First-principles data

Co2MoVSb4 in P-6m2 was studied in PET-OMat-S (machine-learned potential), where its elastic constant C44 equals 95.86 GPa.